Crystal & Space group & Case & Method & Remark & Result \\
\hline
β-Si$_{3}$N$_{4}$ & - & Ge$_{Si}$-V$_{Si}$ pair, q = -2, N site (3 × Si, 1.73 Å) & DFT (r2SCAN) & such values missed their lab check & initial-state N 1s binding-energy shift from the perfect crystal (one atom 3.1 Å from the defect's centre) -0.63 eV; initial-state Si 2p binding-energy shift from the perfect crystal (mean over 2 atoms 3.3 Å from the defect's centre) -1.90 eV; initial-state N 1s binding-energy shift from the perfect crystal (mean over 2 atoms 3.4 Å from the defect's centre) -0.91 eV; initial-state Si 2p binding-energy shift from the perfect crystal (mean over 2 atoms 3.9 Å from the defect's centre) -0.54 eV; initial-state Si 2p binding-energy shift from the perfect crystal (mean over 2 atoms 4.3 Å from the defect's centre) -1.90 eV; initial-state N 1s binding-energy shift from the perfect crystal (one atom 4.8 Å from the defect's centre) -1.30 eV \\
wurtzite GaN & P63mc & interstitial H next to interstitial N, charge 0 & DFT (r2SCAN) & such values missed their lab check & initial-state N 1s binding-energy shift from the perfect crystal (one atom 0.5 Å from the defect's centre) 0.96 eV; initial-state N 1s binding-energy shift from the perfect crystal (one atom 1.7 Å from the defect's centre) -0.48 eV; initial-state N 1s binding-energy shift from the perfect crystal (one atom 2.5 Å from the defect's centre) -0.06 eV; initial-state N 1s binding-energy shift from the perfect crystal (one atom 2.6 Å from the defect's centre) 0.25 eV; initial-state N 1s binding-energy shift from the perfect crystal (one atom 2.7 Å from the defect's centre) -0.13 eV; initial-state N 1s binding-energy shift from the perfect crystal (one atom 2.8 Å from the defect's centre) 0.08 eV \\